At the DFT-r2SCAN level, V_O–H complex near the a-Al2O3/a-InGaZn4O7 interface (a-Al2O3 side of interface 1, d = 1.9 Å) (remark: one site in one model; a lower structure may be missing; the passivant doesn't stay bonded at the defect; not checked against measurements) shows an Eb(H) referenced to H interstitial 4.5 Å inside a-Al2O3, bound > 0, EF = EV of a-InGaZn4O7 of -0.46 eV, an EB, positive when bound, relative to interstitial H 4.5 Å deep in amorphous Al2O3, EF at the centre of the amorphous InGaZn4O7 gap of -0.46 eV and a binding energy versus interstitial H 4.5 Å into amorphous Al2O3, positive if bound, n-type limit with EF at the a-InGaZn4O7 CBM of -0.46 eV.